Computed values

With PBEsol ΔSCF on r²SCAN+rVV10 geometries, we obtain for a Si atom (in SiH3; bonded to 3 H, and to O of the surface) of the adsorbed product of the step O-H* + SiH3(NiPr2) → O-SiH3* + HNiPr2 on α-quartz SiO$_{2}$(10-10) with 7.6 vicinal silanols per nm² (coverage 0.76 per nm²) (remark: its lab check passed, but had no case like this; the product may have lower forms) an E$_{B}$(Si 2p3/2) (adsorbate-free surface E$_{vac}$ = 0, calibrated to one experimental line) of 107.30 eV and a Si 2p3/2 binding energy shift relative to the substrate peak of -1.23 eV. With r²SCAN ΔSCF on r²SCAN+rVV10 geometries, we obtain for a Si atom (in Cl3Si; bonded to 3 Cl, and to O of the surface) of reacted SiCl4 (split into Cl3Si (on Hf and O) and Cl (on Hf)) on bare monoclinic HfO2(001) (coverage 0.95 per nm²) (remark: its lab check passed, but had no case like this; the surface is metastable, as it has a lower form; includes a rearrangement of the slab; other products may be lower) an E$_{B}$(Si 2p3/2) (adsorbate-free surface E$_{vac}$ = 0, calibrated to one experimental line) of 109.13 eV. Calculations on a Si atom (in F2Si; bonded to 2 F, and to O and Si of the surface) of reacted SiF2 (turned into F2HOSi (with OH from the slab, on Si)) on Si(100)-(2×1) with one OH and one H coadsorbed on each dimer in a non-alternating arrangement along the row (coverage 0.85 per nm²) with PBEsol ΔSCF on r²SCAN+rVV10 geometries (remark: its lab check passed, but had no case like this; the surface is metastable, as it has a lower form; other products may be lower) yield an E$_{B}$(Si 2p3/2) (adsorbate-free surface E$_{vac}$ = 0, calibrated to one experimental line) of 106.58 eV and a Si 2p3/2 binding energy shift relative to the substrate peak of 2.87 eV. With PBEsol ΔSCF on r²SCAN+rVV10 geometries, we obtain for a surface Si atom (bonded to O and 2 Ge, and to O of the adsorbate; 1.2 Å below the adsorbate-free surface's top heavy atom) beside adsorbed atomic O on Si$_{0.5}$Ge$_{0.5}$(100) with Si–OH and Ge–H on every dimer, alternating sides along the dimer row (coverage 0.82 per nm²) (remark: one random arrangement of the alloy; a bond of the surface opens) an E$_{B}$(Si 2p3/2) (adsorbate-free surface E$_{vac}$ = 0, calibrated to one experimental line) of 105.24 eV and a Si 2p3/2 binding energy shift relative to the substrate peak of 1.48 eV.